{"compound": "monoclinic FeCo₃Pt", "space_group": "P2₁/m", "system": "under biaxial strain of -1.5% in the (001) plane", "method": "EAM (force field)", "volume per atom [Å3/atom]": 12}